TlNiAtO6 (P312) by HSE06 hybrid DFT → theoretical band gap E$_g$ 0.00 eV
SrRhAtO6 (P312) by HSE06 hybrid DFT → theoretical band gap E$_g$ 1.47 eV
CeAm2N3 (Immm) by HSE06 hybrid DFT → theoretical band gap E$_g$ 0.00 eV
B2 LaAs by HSE06 hybrid DFT → theoretical band gap E$_g$ 0.00 eV